Computed values

orthorhombic WCuAl (space group Imma)
functional: r²SCAN
electronic density of states near the Fermi level (within about 0.2 eV): 0.280 states/eV per atom

tetragonal AgZnTe<sub>2</sub> (space group I-42d)
functional: vdW-DF3-opt1
electronic density of states near the Fermi level (within about 0.2 eV): 0.653 states/eV per atom

hexagonal TiPdSi (space group P-62m)
functional: HSEsol
electronic density of states near the Fermi level (within about 0.2 eV): 0.382 states/eV per atom
G<sub>Hill</sub>: 86.62 GPa
VRH-averaged elastic modulus E: 226.1 GPa
relative energy vs. the Pnma polymorph: 47.90 meV/atom
isotropic Poisson ratio (VRH): 0.305
polycrystalline longitudinal sound velocity: 6.616 km/s

A15 niobium-tin (space group Pm-3n), under biaxial strain of -3% in the (110) plane
functional: HSE06
remark: doubtful: the cells may differ in a second way, such as a distortion that only some of them made, so their differences needn't come from the stated change
electronic density of states near the Fermi level (within about 0.2 eV): 0.783 states/eV per atom

Ti2ReSe2Te4 (space group P3m1)
functional: rVV10
electronic density of states near the Fermi level (within about 0.2 eV): 0.666 states/eV per atom
spin polarization around the Fermi energy: 27.15 %
max. atomic spin moment m<sub>s</sub>: 0.391 μ_B

tetragonal Au<sub>3</sub>Mg<sub>4</sub> (space group I4/mmm), under biaxial strain of +3.6% in the (110) plane, other dimensions fixed
functional: PBEsol+SOC
electronic density of states near the Fermi level (within about 0.2 eV): 0.339 states/eV per atom

rhombohedral bismuth sulfide (Bi<sub>2</sub>S<sub>3</sub>) (space group R-3m)
functional: MGGAC
remark: doubtful: the average over energy may be far from the value at the Fermi level itself, and can even change the other way
electronic density of states near the Fermi level (within about 0.2 eV): 0.167 states/eV per atom

VCoGe2 (space group P4/nmm)
functional: HISS
electronic density of states near the Fermi level (within about 0.2 eV): 0.249 states/eV per atom

rhombohedral Eu<sub>4</sub>MgIn<sub>3</sub> (space group R-3m), in the Ca<sub>4</sub>MgIn<sub>3</sub> lattice
functional: PBEsol
electronic density of states near the Fermi level (within about 0.2 eV): 2.109 states/eV per atom
spin polarization around the Fermi energy: 71.85 %
G<sub>Hill</sub>: 20.23 GPa
VRH-averaged elastic modulus E: 52.55 GPa
elastic constant C<sub>11</sub>: 88.03 GPa
elastic constant C<sub>12</sub>: 27.38 GPa

cubic TaCoNiGa (space group F-43m)
functional: HSE06
remark: doubtful: a missing or small moment may come from starting with too little spin, or none
electronic density of states near the Fermi level (within about 0.2 eV): 0.710 states/eV per atom
avg. Fermi velocity v<sub>F</sub>: 2.942 10⁵ m/s

Ni3AuCu2Sn2 (space group Amm2)
functional: PBEsol
electronic density of states near the Fermi level (within about 0.2 eV): 0.551 states/eV per atom

Ag2CeN2 (space group P-3m1)
functional: optB88-vdW
electronic density of states near the Fermi level (within about 0.2 eV): 0.183 states/eV per atom

monoclinic Mo<sub>5</sub>Cr (space group C2/m), uniaxial strain ∥ [010]: -1%
functional: r²SCAN
electronic density of states near the Fermi level (within about 0.2 eV): 0.579 states/eV per atom
strain energy: 1.991 meV/atom
uniaxial tensile stress (negative in compression): -4.156 GPa

half-Heusler ErNiSb (space group F-43m)
functional: WC
electronic density of states near the Fermi level (within about 0.2 eV): 2.569 states/eV per atom
avg. Fermi velocity v<sub>F</sub>: 0.503 10⁵ m/s
spin polarization around the Fermi energy: -93.02 %
max. atomic spin moment m<sub>s</sub>: 2.666 μ_B

orthorhombic MnIrNiAl (space group Pmmm)
functional: HSE06
remark: doubtful: it relaxed to a cell whose proportions differ from the given one's by over 8%
electronic density of states near the Fermi level (within about 0.2 eV): 0.144 states/eV per atom
spin polarization around the Fermi energy: 79.73 %
max. atomic spin moment m<sub>s</sub>: 4.072 μ_B

orthorhombic VRuIrSi<sub>3</sub> (space group Pmm2)
functional: rev-vdW-DF2
electronic density of states near the Fermi level (within about 0.2 eV): 0.620 states/eV per atom